WTeO6 (space group P6/mmm) by PBE0@PBE => theoretical Eg 2.6 eV